LDA gives a (010) surface slab of In2ZnBa5 (about 7 Å thick (on the ordered crystal's own axes)) a DOS near EF (about ±0.2 eV) of 0.860 states/eV per atom.
HISS+SOC gives Sn2Pd2Ba [P4/nmm, tetragonal] a DOS near EF (about ±0.2 eV) of 0.459 states/eV per atom.
r²SCAN predicts that Al2IrV [Fm-3m, cubic] has a DOS near EF (about ±0.2 eV) of 0.406 states/eV per atom, an average band velocity magnitude at EF of 5.367 10⁵ m/s, a spin polarization ratio near the Fermi energy of 44.78 % and a highest spin moment of any atom of 2.245 Bohr magnetons.
HSE12s gives the (001) surface of NbPt2Pd6 [C2/m] (11.8 Å film) a DOS near EF (about ±0.2 eV) of 0.539 states/eV per atom.
GGA-PBEsol gives Al2PtSrSi [I4mm, tetragonal] a DOS near EF (about ±0.2 eV) of 0.373 states/eV per atom, a modulus of rigidity (Hill average) of 48.92 GPa, a Young's modulus E in the Hill approximation of 124.8 GPa, a C11 of 142.6 GPa, a C12 of 52.58 GPa and a C13 of 72.65 GPa.
r²SCAN gives In3Se(11-20) [R-3m, rhombohedral] (5.9 Å film) a DOS near EF (about ±0.2 eV) of 0.253 states/eV per atom.
HSE gives Mo4Sc3(001) [I4/mmm, tetragonal] (12.6 Å film) a DOS near EF (about ±0.2 eV) of 0.672 states/eV per atom.
GGA-PBEsol predicts that the (10-11) surface of Mg2Rh3Ge2 [R-3m] (10.9 Å film) has a DOS near EF (about ±0.2 eV) of 0.531 states/eV per atom.
WC predicts that ordered SrMg0.5Zn0.5(11-20) [R3m, rhombohedral] (7.1 Å film) has a DOS near EF (about ±0.2 eV) of 0.853 states/eV per atom.
r2SCAN+rVV10 gives In2Ir(101) [I4/mcm, tetragonal] (4.3 Å film) a DOS near EF (about ±0.2 eV) of 0.442 states/eV per atom.
vdW-DF2 gives Ga10PdSr2(101) [I4/mmm, tetragonal] (4.3 Å film) a DOS near EF (about ±0.2 eV) of 0.541 states/eV per atom.
GGA-PBEsol predicts that the (100) surface of Co3Si [Pmmn] (5.9 Å film) has a DOS near EF (about ±0.2 eV) of 1.117 states/eV per atom, a spin polarization ratio near the Fermi energy of -55.72 % and a highest spin moment of any atom of 1.366 Bohr magnetons.